Simulation summary

PrBi7Ti6O24 (P1) was studied in HSE06 (remark: or more, without spin-orbit coupling), where its largest principal electron effective mass (HSE06) equals 50 m_0.

orthorhombic zinc tantalate was studied in HSE06 (remark: or more), where its largest principal electron effective mass (HSE06) equals 50 m_0.

Within HSE06, PrZr6Sb7O24 (P1) (remark: or more, without spin-orbit coupling) is found to have a largest principal electron effective mass (HSE06) of 50 m_0.

epsilon-silver vanadium oxide (C2/m) was studied in HSE06 (remark: or more), where its largest principal electron effective mass (HSE06) equals 50 m_0.